At the harmonic transition-state theory on r2SCAN+rVV10//rev-vdW-DF2 level, the reaction Mo((CH3)3CN)2(N(CH3)2)* → Mo((CH3)3CN)2* + N(CH3)2* on Mo(110) (remark: the same calculation in rev-vdW-DF2 missed its lab check on barriers) shows a log10 of the rate constant of the forward reaction in s⁻¹ at 200 °C of 8.2, a log10 of the rate constant of the forward reaction in s⁻¹ at 300 °C of 9.0 and a log10 of the rate constant of the forward reaction in s⁻¹ at 400 °C of 9.7.

According to harmonic transition-state theory on rev-vdW-DF2, the reaction Ru(C2H5)Cp(CO)2* → Ru(cyclo[CCHCHCHCH])(C2H5)(CO)2* + H* on Ru(0001) precovered with 3.1 C2H5 per nm² (1.59 nm² cell) (remark: this method missed its lab check on clean surfaces' barriers; may be too fast, as any rise to the separated fragments isn't counted) has a log10 of the rate constant of the forward reaction in s⁻¹ at 200 °C of 8.3, a log10 of the rate constant of the forward reaction in s⁻¹ at 300 °C of 9.1, a log10 of the rate constant of the forward reaction in s⁻¹ at 400 °C of 9.7 and a log10 of the reactive sticking coefficient at 300 °C, neglecting site blocking by the layer of 0.0.